Calculated properties

G0W0@ωB97X-D3(BJ)//ωB97X-D3(BJ) run on gaseous HC3N, name: cyanoacetylene finished: negative of the energy of occupied level 1 relative to vacuum, counted from the highest, degenerate levels grouped = 11.8 eV, negative of the energy of occupied level 2 relative to vacuum, counted from the highest, degenerate levels grouped = 14.0 eV, negative of the energy of occupied level 3 relative to vacuum, counted from the highest, degenerate levels grouped = 14.4 eV, negative of the energy of occupied level 4 relative to vacuum, counted from the highest, degenerate levels grouped = 18.9 eV
G0W0@ωB97X-D3(BJ)//ωB97X-D3(BJ) run on gaseous CH2NH2, name: aminomethyl radical (remark: not checked against measurements) finished: negative of the energy of occupied level 1 relative to vacuum, counted from the highest, degenerate levels grouped = 7.1 eV, negative of the energy of occupied level 2 relative to vacuum, counted from the highest, degenerate levels grouped = 11.3 eV, negative of the energy of occupied level 3 relative to vacuum, counted from the highest, degenerate levels grouped = 12.7 eV, negative of the energy of occupied level 4 relative to vacuum, counted from the highest, degenerate levels grouped = 13.8 eV, negative of the energy of occupied level 5 relative to vacuum, counted from the highest, degenerate levels grouped = 14.1 eV, negative of the energy of occupied level 6 relative to vacuum, counted from the highest, degenerate levels grouped = 15.6 eV
G0W0@ωB97X-D3(BJ)//ωB97X-D3(BJ) run on gaseous CuCl(PH3), name: chloro(phosphine)copper (remark: not checked against measurements) finished: negative of the energy of occupied level 1 relative to vacuum, counted from the highest, degenerate levels grouped = 9.4 eV, negative of the energy of occupied level 2 relative to vacuum, counted from the highest, degenerate levels grouped = 9.6 eV, negative of the energy of occupied level 3 relative to vacuum, counted from the highest, degenerate levels grouped = 10.5 eV, negative of the energy of occupied level 4 relative to vacuum, counted from the highest, degenerate levels grouped = 11.0 eV, negative of the energy of occupied level 5 relative to vacuum, counted from the highest, degenerate levels grouped = 11.2 eV, negative of the energy of occupied level 6 relative to vacuum, counted from the highest, degenerate levels grouped = 13.7 eV
G0W0@ωB97X-D3(BJ)//ωB97X-D3(BJ) run on gaseous ZnCp, name: (cyclopentadienyl)zinc (remark: not checked against measurements) finished: negative of the energy of occupied level 1 relative to vacuum, counted from the highest, degenerate levels grouped = 7.8 eV, negative of the energy of occupied level 2 relative to vacuum, counted from the highest, degenerate levels grouped = 8.7 eV, negative of the energy of occupied level 3 relative to vacuum, counted from the highest, degenerate levels grouped = 13.1 eV, negative of the energy of occupied level 4 relative to vacuum, counted from the highest, degenerate levels grouped = 13.6 eV, negative of the energy of occupied level 5 relative to vacuum, counted from the highest, degenerate levels grouped = 13.7 eV, negative of the energy of occupied level 6 relative to vacuum, counted from the highest, degenerate levels grouped = 13.9 eV
G0W0@ωB97X-D3(BJ)//ωB97X-D3(BJ) run on gaseous Pt(OH), name: hydroxoplatinum (remark: not checked against measurements) finished: negative of the energy of occupied level 1 relative to vacuum, counted from the highest, degenerate levels grouped = 8.8 eV, negative of the energy of occupied level 2 relative to vacuum, counted from the highest, degenerate levels grouped = 9.2 eV, negative of the energy of occupied level 3 relative to vacuum, counted from the highest, degenerate levels grouped = 9.4 eV, negative of the energy of occupied level 4 relative to vacuum, counted from the highest, degenerate levels grouped = 9.8 eV, negative of the energy of occupied level 5 relative to vacuum, counted from the highest, degenerate levels grouped = 10.0 eV, negative of the energy of occupied level 6 relative to vacuum, counted from the highest, degenerate levels grouped = 11.8 eV
G0W0@ωB97X-D3(BJ)//ωB97X-D3(BJ) run on gaseous ZrHF3, name: trifluorohydridozirconium (remark: not checked against measurements) finished: negative of the energy of occupied level 1 relative to vacuum, counted from the highest, degenerate levels grouped = 11.7 eV, negative of the energy of occupied level 2 relative to vacuum, counted from the highest, degenerate levels grouped = 15.3 eV, negative of the energy of occupied level 3 relative to vacuum, counted from the highest, degenerate levels grouped = 15.9 eV, negative of the energy of occupied level 4 relative to vacuum, counted from the highest, degenerate levels grouped = 16.4 eV, negative of the energy of occupied level 5 relative to vacuum, counted from the highest, degenerate levels grouped = 35.5 eV, negative of the energy of occupied level 6 relative to vacuum, counted from the highest, degenerate levels grouped = 36.3 eV
G0W0@ωB97X-D3(BJ)//ωB97X-D3(BJ) run on gaseous TaI, name: tantalum monoiodide (remark: not checked against measurements; a ground state's spin is unsure) finished: negative of the energy of occupied level 1 relative to vacuum, counted from the highest, degenerate levels grouped = 7.2 eV, negative of the energy of occupied level 2 relative to vacuum, counted from the highest, degenerate levels grouped = 7.3 eV, negative of the energy of occupied level 3 relative to vacuum, counted from the highest, degenerate levels grouped = 8.3 eV, negative of the energy of occupied level 4 relative to vacuum, counted from the highest, degenerate levels grouped = 9.8 eV, negative of the energy of occupied level 5 relative to vacuum, counted from the highest, degenerate levels grouped = 10.1 eV, negative of the energy of occupied level 6 relative to vacuum, counted from the highest, degenerate levels grouped = 10.8 eV
G0W0@ωB97X-D3(BJ)//ωB97X-D3(BJ) run on gaseous P(OMe)2, name: dimethoxophosphorus (remark: not checked against measurements) finished: negative of the energy of occupied level 1 relative to vacuum, counted from the highest, degenerate levels grouped = 7.7 eV, negative of the energy of occupied level 2 relative to vacuum, counted from the highest, degenerate levels grouped = 10.4 eV, negative of the energy of occupied level 3 relative to vacuum, counted from the highest, degenerate levels grouped = 10.9 eV, negative of the energy of occupied level 4 relative to vacuum, counted from the highest, degenerate levels grouped = 11.3 eV, negative of the energy of occupied level 5 relative to vacuum, counted from the highest, degenerate levels grouped = 12.5 eV, negative of the energy of occupied level 6 relative to vacuum, counted from the highest, degenerate levels grouped = 12.5 eV
G0W0@ωB97X-D3(BJ)//ωB97X-D3(BJ) run on gaseous HfCl3(NEtMe), name: trichloro(ethylmethylamido)hafnium (remark: not checked against measurements) finished: negative of the energy of occupied level 1 relative to vacuum, counted from the highest, degenerate levels grouped = 9.4 eV, negative of the energy of occupied level 2 relative to vacuum, counted from the highest, degenerate levels grouped = 11.6 eV, negative of the energy of occupied level 3 relative to vacuum, counted from the highest, degenerate levels grouped = 11.6 eV, negative of the energy of occupied level 4 relative to vacuum, counted from the highest, degenerate levels grouped = 11.9 eV, negative of the energy of occupied level 5 relative to vacuum, counted from the highest, degenerate levels grouped = 12.0 eV, negative of the energy of occupied level 6 relative to vacuum, counted from the highest, degenerate levels grouped = 12.4 eV
G0W0@ωB97X-D3(BJ)//ωB97X-D3(BJ) run on gaseous Fe(CO)4(NH3), name: amminetetracarbonyliron (remark: not checked against measurements) finished: negative of the energy of occupied level 1 relative to vacuum, counted from the highest, degenerate levels grouped = 7.4 eV, negative of the energy of occupied level 2 relative to vacuum, counted from the highest, degenerate levels grouped = 8.6 eV, negative of the energy of occupied level 3 relative to vacuum, counted from the highest, degenerate levels grouped = 13.3 eV, negative of the energy of occupied level 4 relative to vacuum, counted from the highest, degenerate levels grouped = 14.0 eV, negative of the energy of occupied level 5 relative to vacuum, counted from the highest, degenerate levels grouped = 14.1 eV, negative of the energy of occupied level 6 relative to vacuum, counted from the highest, degenerate levels grouped = 15.1 eV
G0W0@ωB97X-D3(BJ)//ωB97X-D3(BJ) run on gaseous GaCl(NMe3), name: chloro(trimethylamine)gallium finished: negative of the energy of occupied level 1 relative to vacuum, counted from the highest, degenerate levels grouped = 8.4 eV
G0W0@ωB97X-D3(BJ)//ωB97X-D3(BJ) run on gaseous Mg(OH)(Me-amd), name: (N,N'-dimethylacetamidinato)(hydroxo)magnesium finished: negative of the energy of occupied level 1 relative to vacuum, counted from the highest, degenerate levels grouped = 8.1 eV
G0W0@ωB97X-D3(BJ)//ωB97X-D3(BJ) run on gaseous Ta(NEt)F3, name: (ethylimido)trifluorotantalum (remark: not checked against measurements) finished: negative of the energy of occupied level 1 relative to vacuum, counted from the highest, degenerate levels grouped = 10.2 eV, negative of the energy of occupied level 2 relative to vacuum, counted from the highest, degenerate levels grouped = 13.4 eV, negative of the energy of occupied level 3 relative to vacuum, counted from the highest, degenerate levels grouped = 13.5 eV, negative of the energy of occupied level 4 relative to vacuum, counted from the highest, degenerate levels grouped = 14.0 eV, negative of the energy of occupied level 5 relative to vacuum, counted from the highest, degenerate levels grouped = 15.1 eV, negative of the energy of occupied level 6 relative to vacuum, counted from the highest, degenerate levels grouped = 15.2 eV
G0W0@ωB97X-D3(BJ)//ωB97X-D3(BJ) run on gaseous SbH(iPr)2, name: hydridodiisopropylantimony finished: negative of the energy of occupied level 1 relative to vacuum, counted from the highest, degenerate levels grouped = 8.5 eV
G0W0@ωB97X-D3(BJ)//ωB97X-D3(BJ) run on gaseous Sb(iPr)Cl2, name: dichloro(isopropyl)antimony finished: negative of the energy of occupied level 1 relative to vacuum, counted from the highest, degenerate levels grouped = 9.4 eV
G0W0@ωB97X-D3(BJ)//ωB97X-D3(BJ) run on gaseous MgBr2, name: magnesium dibromide finished: negative of the energy of occupied level 1 relative to vacuum, counted from the highest, degenerate levels grouped = 11.0 eV